DFT results

According to r2SCAN ΔSCF, a Zn atom (neighbours O at 1.89, 1.97 and 1.99 Å; H at 1.66 Å; nearest metal Zn at 2.84 Å; 1.66 Å from the defect) at an O vacancy holding one H (charge +1; as H on metal; the missing O was bonded to 2 In and 2 Zn; nearest metals Zn at 1.8 Å, Zn at 1.8 Å, In at 2.6 Å, In at 2.7 Å and Ga at 2.8 Å) in a-InGaZnO₄ model prepared by cooling at 270 K/ps (remark: not checked against measurements; a learned potential made the glass; without the cell's charged background, about 0.2 eV higher per unit of positive charge) has a Zn 2p core-level shift (CLS) from the mean Zn binding energy in the pristine film of -0.16 eV.